DFT results

DFT (PBE) run on monoclinic HfZrO4 (HZO) (P21/c, No. 14) finished: shortest distance from Zr to another atom = 2.110 Å